First-principles data

formula, space group, case, method, max. atomic spin moment m_s [μ_B], lab value
Na2NiAlF7, Imma, shear strain of +3.6% between the [100] and [001] directions, DFT-HSE06, 1.759, "unstrained Na2NiAlF7 (phase not stated): ordered moment 1.1 μB (for Ni, 4.2 K, neutron diffraction)"